H-terminated Si(001)-(2×1) under +1.5% in-plane strain, reaction SiH4(g) + H* → SiH3* + H2(g) (exchange with a surface group; the molecule's Si atom gives one of its own H atoms to the leaving group, and takes the surface's) at a surface Si atom, surface supercell of 2.44 nm² | transition-state theory on RPBE//r2SCAN+rVV10 (remark: not checked against measurements) | log10 of the rate of crossing the barrier in s⁻¹ (from the gas at 1 Torr, per free site, 400 °C) -12.5 | log10 of the rate of crossing the barrier in s⁻¹ (from the gas at 1 Torr, per free site, 600 °C) -8.3 | log10 of the rate of crossing the barrier in s⁻¹ (from the gas at 1 Torr, per free site, 800 °C) -5.6 | log10 of the rate of crossing the barrier in s⁻¹ (from the gas at 1 Torr, per free site, 1000 °C) -3.8
dimerized Ge(100)-(2×1) with one terminal Ge-H bond per dimer atom, etch step (*Ge)2(*GeH)GeH + CF2(g) → (*Ge)2GeH-CF2-*GeH (CF2 inserting into the Ge-Ge dimer bond), in-plane cell area of 1.28 nm² | transition-state theory on r2SCAN+rVV10 (remark: this method missed its lab check on barriers) | log10 of the rate of crossing the barrier in s⁻¹ (from the gas at 1 Torr, per free site, 25 °C) -6.3 | log10 of the rate of crossing the barrier in s⁻¹ (from the gas at 1 Torr, per free site, 250 °C) -3.0 | log10 of the rate of crossing the barrier in s⁻¹ (from the gas at 1 Torr, per free site, 600 °C) -1.1 | log10 of the rate constant of crossing the barrier in s⁻¹ (from the adsorbed state, 25 °C) 1.3 | log10 of the rate constant of crossing the barrier in s⁻¹ (from the adsorbed state, 250 °C) 5.5
SiO2 (amorphous, OH surface density 4.1/nm²), etch step (*O)2Si(OH)2 + H2O(g) → (*O)Si(OH)3 + *OH (H2O breaking the Si-O back bond; once the site has reacted with 1 H2O), surface Si with pre-reaction bonds to O of 1.61, 1.63, 1.63 and 1.63 Å, of which the 1.63 Å one breaks, lateral cell area 1.45 nm² | transition-state theory on RPBE//r2SCAN+rVV10 (remark: r2SCAN+rVV10 missed its lab check on barriers; one patch of a glass that a learned potential made; one site of one small amorphous model; the surface is metastable, as it has a lower form) | log10 of the rate of crossing the barrier in s⁻¹ (from the gas at 1 Torr, per free site, 250 °C) -13.1 | log10 of the rate of crossing the barrier in s⁻¹ (from the gas at 1 Torr, per free site, 600 °C) -7.2 | log10 of the rate constant of crossing the barrier in s⁻¹ (from the adsorbed state, 25 °C) -18.4 | log10 of the rate constant of crossing the barrier in s⁻¹ (from the adsorbed state, 250 °C) -5.4 | log10 of the rate constant of crossing the barrier in s⁻¹ (from the adsorbed state, 600 °C) 1.5
chlorine-covered silicon (001)-2×1 surface with a single subsurface germanium atom immediately under the reacting site, reaction H2(g) + Cl* → H* + HCl(g) (exchange with a surface group; the two bonds swap partners) at a surface Si atom, surface supercell of 2.36 nm² | transition-state theory on RPBE//r2SCAN+rVV10 (remark: not checked against measurements) | log10 of the rate of crossing the barrier in s⁻¹ (from the gas at 1 Torr, per free site, 400 °C) -13.7 | log10 of the rate of crossing the barrier in s⁻¹ (from the gas at 1 Torr, per free site, 600 °C) -9.5 | log10 of the rate of crossing the barrier in s⁻¹ (from the gas at 1 Torr, per free site, 800 °C) -6.9 | log10 of the rate of crossing the barrier in s⁻¹ (from the gas at 1 Torr, per free site, 1000 °C) -5.1
bixbyite In2O3(111) with a bridging hydroxyl coverage of 3.4 OH/nm², reaction O-H* + ZnMe2 → O-ZnMe* + CH4 (first ligand exchange), surface supercell of 1.78 nm² | transition-state theory on RPBE//r2SCAN+rVV10 (remark: r2SCAN+rVV10 missed its lab check on barriers) | log10 of the rate of crossing the barrier in s⁻¹ (from the gas at 1 Torr, per free site, 100 °C) -10.1 | log10 of the rate of crossing the barrier in s⁻¹ (from the gas at 1 Torr, per free site, 200 °C) -7.6 | log10 of the rate of crossing the barrier in s⁻¹ (from the gas at 1 Torr, per free site, 300 °C) -5.9 | log10 of the rate of crossing the barrier in s⁻¹ (from the gas at 1 Torr, per free site, 400 °C) -4.7
otherwise H-saturated 4H-SiC(000-1), reaction H(g) + CH3* → CH2* + H2(g) (abstraction by a radical) at a surface C atom, neighbouring C capped by H, 0.98 nm² simulation cell | transition-state theory on HSE06-D3(BJ)//r2SCAN+rVV10 (remark: r2SCAN+rVV10 missed its lab check on barriers) | log10 of the rate of crossing the barrier in s⁻¹ (from the gas at 1 Torr, per free site, 1100 °C) 4.9 | log10 of the rate of crossing the barrier in s⁻¹ (from the gas at 1 Torr, per free site, 1350 °C) 5.0 | log10 of the rate of crossing the barrier in s⁻¹ (from the gas at 1 Torr, per free site, 1600 °C) 5.1
(001) SnF4, ligand transfer F* + SiHCl(CH3)2 → Cl* + SiHF(CH3)2, which hands Cl to a top Sn atom (originally bonded to 6 F), cell area 1.65 nm² | transition-state theory on r2SCAN+rVV10 (remark: this method missed its lab check on barriers; a higher saddle may lie on the way) | log10 of the rate of crossing the barrier in s⁻¹ (from the gas at 1 Torr, per free site, 150 °C) -4.3 | log10 of the rate of crossing the barrier in s⁻¹ (from the gas at 1 Torr, per free site, 250 °C) -3.5 | log10 of the rate of crossing the barrier in s⁻¹ (from the gas at 1 Torr, per free site, 350 °C) -3.0 | log10 of the rate constant of crossing the barrier in s⁻¹ (from the adsorbed state, 150 °C) 4.2 | log10 of the rate constant of crossing the barrier in s⁻¹ (from the adsorbed state, 250 °C) 5.9 | log10 of the rate constant of crossing the barrier in s⁻¹ (from the adsorbed state, 350 °C) 7.0
bare Ir(111), etch step HCl(g) → Cl (on 1 Ir) + H (on 1 Ir) (HCl breaking its H-Cl bond), 1.02 nm² cell | transition-state theory on rev-vdW-DF2//r2SCAN+rVV10 (remark: not checked against measurements) | log10 of the rate of crossing the barrier in s⁻¹ (from the gas at 1 Torr, per free site, 600 °C) 4.5
YF3(010), ligand transfer F* + BCl3 → Cl* + BFCl2, which hands Cl to a top Y atom (originally bonded to 8 F), 1.66 nm² cell | transition-state theory on RPBE//r2SCAN+rVV10 (remark: r2SCAN+rVV10 missed its lab check on barriers; a lower path may exist; the products lie above the transition state; the saddle may be that of another motion) | log10 of the rate of crossing the barrier in s⁻¹ (from the gas at 1 Torr, per free site, 250 °C) -5.0 | log10 of the rate of crossing the barrier in s⁻¹ (from the gas at 1 Torr, per free site, 350 °C) -4.1
F-covered amorphous HfO2 (6.7 F atoms/nm²), ligand transfer F* + HCOOH → HCOO* + HF, which hands HCOO to a top Hf atom (originally bonded to 5 F and 1 O), cell area 1.19 nm² | transition-state theory on r2SCAN+rVV10 (remark: this method missed its lab check on barriers; a lower path may exist; one patch of a glass that a learned potential made; the barrier may be largely the molecule's release from another site; the products lie above the transition state; the surface is metastable, as it has a lower form) | log10 of the rate of crossing the barrier in s⁻¹ (from the gas at 1 Torr, per free site, 350 °C) 3.5 | log10 of the rate constant of crossing the barrier in s⁻¹ (from the adsorbed state, 150 °C) 0.2 | log10 of the rate constant of crossing the barrier in s⁻¹ (from the adsorbed state, 250 °C) 2.6 | log10 of the rate constant of crossing the barrier in s⁻¹ (from the adsorbed state, 350 °C) 4.2
H-covered AlN(0001)-2×2 with N adatoms, reaction In(CH3)3(g) + H* → In(CH3)2* + CH4(g) (exchange with a surface group; the molecule's C atom bonds to the surface group's H atom, and the rest of the molecule stays on the surface) at a surface N adatom, 1.00 nm² cell | transition-state theory on r2SCAN+rVV10 (remark: not checked against measurements; a higher saddle may lie on the way) | log10 of the rate of crossing the barrier in s⁻¹ (from the gas at 1 Torr, per free site, 1100 °C) -0.8 | log10 of the rate of crossing the barrier in s⁻¹ (from the gas at 1 Torr, per free site, 1350 °C) -0.5 | log10 of the rate of crossing the barrier in s⁻¹ (from the gas at 1 Torr, per free site, 1600 °C) -0.3 | log10 of the rate constant of crossing the barrier in s⁻¹ (from the adsorbed state, 1100 °C) 7.7 | log10 of the rate constant of crossing the barrier in s⁻¹ (from the adsorbed state, 1350 °C) 8.5 | log10 of the rate constant of crossing the barrier in s⁻¹ (from the adsorbed state, 1600 °C) 9.0
β-Si3N4(0001) substrate with reactive-site densities of 6.0 NH2/nm² and 6.0 NH/nm², reaction N-H* + SiH2Cl2 → N-SiH2Cl* + HCl (first ligand exchange), surface supercell of 1.50 nm² | transition-state theory on RPBE//r2SCAN+rVV10 (remark: r2SCAN+rVV10 missed its lab check on barriers; the products lie above the transition state; the saddle may be that of another motion) | log10 of the rate of crossing the barrier in s⁻¹ (from the gas at 1 Torr, per free site, 100 °C) -12.2 | log10 of the rate of crossing the barrier in s⁻¹ (from the gas at 1 Torr, per free site, 200 °C) -9.7 | log10 of the rate of crossing the barrier in s⁻¹ (from the gas at 1 Torr, per free site, 300 °C) -8.0 | log10 of the rate of crossing the barrier in s⁻¹ (from the gas at 1 Torr, per free site, 400 °C) -6.8
clean (2×1)-reconstructed Si0.75Ge0.25(001) under −1.0% epitaxial strain, matched to Si, reaction AsH3(g) → AsH2* + H* (dissociative adsorption; AsH2 goes to the Si atom and H to the Ge atom) at the two atoms of one dimer (bare Si and bare Ge), surface supercell of 2.36 nm² | transition-state theory on r2SCAN+rVV10 (remark: this method missed its lab check on barriers; one random arrangement of the alloy) | log10 of the rate of crossing the barrier in s⁻¹ (from the gas at 1 Torr, per free site, 400 °C) 4.2 | log10 of the rate of crossing the barrier in s⁻¹ (from the gas at 1 Torr, per free site, 600 °C) 3.8 | log10 of the rate of crossing the barrier in s⁻¹ (from the gas at 1 Torr, per free site, 800 °C) 3.6 | log10 of the rate of crossing the barrier in s⁻¹ (from the gas at 1 Torr, per free site, 1000 °C) 3.5 | log10 of the rate constant of crossing the barrier in s⁻¹ (from the adsorbed state, 400 °C) 7.7 | log10 of the rate constant of crossing the barrier in s⁻¹ (from the adsorbed state, 600 °C) 8.9
bare monoclinic ZrO2(-111), etch step SF6(g) → F (on 1 Zr) + F (on 2 Zr) + SF4 (on 1 Zr), where the SF4 is held only through its F, with no bond from its S to the surface (SF6 breaking its S-F bond), 1.33 nm² cell | transition-state theory on r2SCAN+rVV10 (remark: not checked against measurements; its electronic state is in doubt; the path was followed in a higher electronic state) | log10 of the rate of crossing the barrier in s⁻¹ (from the gas at 1 Torr, per free site, 25 °C) -14.4 | log10 of the rate of crossing the barrier in s⁻¹ (from the gas at 1 Torr, per free site, 250 °C) -6.4 | log10 of the rate of crossing the barrier in s⁻¹ (from the gas at 1 Torr, per free site, 600 °C) -1.8 | log10 of the rate constant of crossing the barrier in s⁻¹ (from the adsorbed state, 25 °C) -10.6 | log10 of the rate constant of crossing the barrier in s⁻¹ (from the adsorbed state, 250 °C) 0.1 | log10 of the rate constant of crossing the barrier in s⁻¹ (from the adsorbed state, 600 °C) 5.9
2×2 Ga adatom structure of clean GaN(0001), reaction H2(g) → H* + H* (dissociative adsorption; H goes to the Ga adatom and H to the Ga rest atom) at an adatom and the nearest rest atom (bare Ga and bare Ga), surface supercell of 1.05 nm² | transition-state theory on HSE06-D3(BJ)//r2SCAN+rVV10 (remark: r2SCAN+rVV10 missed its lab check on barriers) | log10 of the rate of crossing the barrier in s⁻¹ (from the gas at 1 Torr, per free site, 700 °C) 3.0 | log10 of the rate of crossing the barrier in s⁻¹ (from the gas at 1 Torr, per free site, 900 °C) 3.2 | log10 of the rate of crossing the barrier in s⁻¹ (from the gas at 1 Torr, per free site, 1100 °C) 3.3
five-coordinate site of GaF3(01-12), ligand transfer F* + SiHCl(CH3)2 → Cl* + SiHF(CH3)2, which hands Cl to a top Ga atom (originally bonded to 5 F), cell area 2.01 nm² | transition-state theory on HSE06-D3(BJ)//r2SCAN+rVV10 (remark: r2SCAN+rVV10 missed its lab check on barriers) | log10 of the rate of crossing the barrier in s⁻¹ (from the gas at 1 Torr, per free site, 250 °C) 4.4 | log10 of the rate of crossing the barrier in s⁻¹ (from the gas at 1 Torr, per free site, 350 °C) 3.7 | log10 of the rate constant of crossing the barrier in s⁻¹ (from the adsorbed state, 150 °C) 6.1 | log10 of the rate constant of crossing the barrier in s⁻¹ (from the adsorbed state, 250 °C) 7.3 | log10 of the rate constant of crossing the barrier in s⁻¹ (from the adsorbed state, 350 °C) 8.0
bare rutile TiO2(110), etch step CH3Cl(g) → CH3 (on 1 O) + Cl (on 1 Ti) (CH3Cl breaking its C-Cl bond), 1.15 nm² cell | transition-state theory on rev-vdW-DF2//r2SCAN+rVV10 (remark: not checked against measurements; sensitive to the slab's thickness) | log10 of the rate of crossing the barrier in s⁻¹ (from the gas at 1 Torr, per free site, 25 °C) -17.5 | log10 of the rate of crossing the barrier in s⁻¹ (from the gas at 1 Torr, per free site, 250 °C) -9.3 | log10 of the rate of crossing the barrier in s⁻¹ (from the gas at 1 Torr, per free site, 600 °C) -4.7 | log10 of the rate constant of crossing the barrier in s⁻¹ (from the adsorbed state, 25 °C) -16.2 | log10 of the rate constant of crossing the barrier in s⁻¹ (from the adsorbed state, 250 °C) -4.1 | log10 of the rate constant of crossing the barrier in s⁻¹ (from the adsorbed state, 600 °C) 2.3
fluorinated rutile SnO2(110), with 4.7 terminal F and 4.7 bridging F per nm², etch step *SnF + HF(g) → *SnF-F + H (on 1 O) (HF splitting its H-F bond), in-plane cell area of 1.29 nm² | transition-state theory on r2SCAN+rVV10 (remark: not checked against measurements; sensitive to the slab's thickness) | log10 of the rate of crossing the barrier in s⁻¹ (from the gas at 1 Torr, per free site, 25 °C) -16.5 | log10 of the rate of crossing the barrier in s⁻¹ (from the gas at 1 Torr, per free site, 250 °C) -8.7 | log10 of the rate of crossing the barrier in s⁻¹ (from the gas at 1 Torr, per free site, 600 °C) -4.5 | log10 of the rate constant of crossing the barrier in s⁻¹ (from the adsorbed state, 25 °C) -13.9 | log10 of the rate constant of crossing the barrier in s⁻¹ (from the adsorbed state, 250 °C) -3.0 | log10 of the rate constant of crossing the barrier in s⁻¹ (from the adsorbed state, 600 °C) 2.8
uncovered Cu(110) surface, etch step CH3Cl(g) → CH3 (on 2 Cu) + Cl (on 2 Cu) (CH3Cl breaking its C-Cl bond), cell area 1.08 nm² | transition-state theory on rev-vdW-DF2//r2SCAN+rVV10 (remark: not checked against measurements; a structure isn't fully relaxed) | log10 of the rate of crossing the barrier in s⁻¹ (from the gas at 1 Torr, per free site, 25 °C) -2.1 | log10 of the rate of crossing the barrier in s⁻¹ (from the gas at 1 Torr, per free site, 250 °C) -0.1 | log10 of the rate of crossing the barrier in s⁻¹ (from the gas at 1 Torr, per free site, 600 °C) 1.3 | log10 of the rate constant of crossing the barrier in s⁻¹ (from the adsorbed state, 25 °C) 1.7 | log10 of the rate constant of crossing the barrier in s⁻¹ (from the adsorbed state, 250 °C) 6.4 | log10 of the rate constant of crossing the barrier in s⁻¹ (from the adsorbed state, 600 °C) 8.9